Calculated properties

monoclinic boron carbide in Cm, no. 8, W at an interstitial site, with the pure elements as reservoirs by rev-vdW-DF2 with HSE06 band edges (remark: a lower state may be missing; not checked against measurements) => defect formation energy E^f for a mid-gap Fermi level 7.61 eV, ground-state defect charge for E_F − E_V = E_g/2 0.00 e
silicon, substitutional Ti dopant, with the pure elements as reservoirs by r2SCAN with HSE06 band edges (remark: not checked against measurements) => defect formation energy E^f for a mid-gap Fermi level 2.11 eV, ground-state defect charge for E_F − E_V = E_g/2 0.00 e
ferroelectric LiTaO3 in R3c, interstitial P, with the pure elements as reservoirs by HSE06 (remark: a lower state may be missing; an unsure finite-size correction; not checked against measurements) => defect formation energy E^f for a mid-gap Fermi level -1.40 eV, ground-state defect charge for E_F − E_V = E_g/2 5 e, formation energy in the +5 charge state with the Fermi level at the valence band maximum -15.12 eV
zinc-blende ZnSe in F-43m, Ag on Zn's site, with the pure elements as reservoirs by r2SCAN with HSE06 band edges (remark: not checked against measurements) => defect formation energy E^f for a mid-gap Fermi level 1.80 eV, ground-state defect charge for E_F − E_V = E_g/2 -1 e
ZnTe in F-43m, interstitial Ru, with the pure elements as reservoirs by rev-vdW-DF2 with HSE06 band edges (remark: a lower state may be missing; not checked against measurements) => defect formation energy E^f for a mid-gap Fermi level 3.29 eV, ground-state defect charge for E_F − E_V = E_g/2 0.00 e
β-silicon carbide, Ru-for-C substitution, with the pure elements as reservoirs by HSE06 (remark: a hybrid suits this metal reservoir poorly; not checked against measurements) => defect formation energy E^f for a mid-gap Fermi level 4.78 eV, ground-state defect charge for E_F − E_V = E_g/2 0.00 e, formation energy in the +2 charge state with the Fermi level at the valence band maximum 3.34 eV, formation energy in the +1 charge state with the Fermi level at the valence band maximum 3.91 eV, formation energy in the 0 charge state with the Fermi level at the valence band maximum 4.78 eV
monoclinic hafnia in P2_1/c, no. 14, Ce-for-Hf substitution, with the pure elements as reservoirs by rev-vdW-DF2 with HSE06 band edges (remark: not checked against measurements) => defect formation energy E^f for a mid-gap Fermi level 1.20 eV, ground-state defect charge for E_F − E_V = E_g/2 0.00 e
B-tantala, Cl-for-O substitution, on the 4e site with 2 Ta neighbours at a mean 1.91 Å, with the pure elements as reservoirs by r2SCAN with HSE06 band edges (remark: not converged with the cell's size; not checked against measurements) => defect formation energy E^f for a mid-gap Fermi level 1.99 eV, ground-state defect charge for E_F − E_V = E_g/2 1 e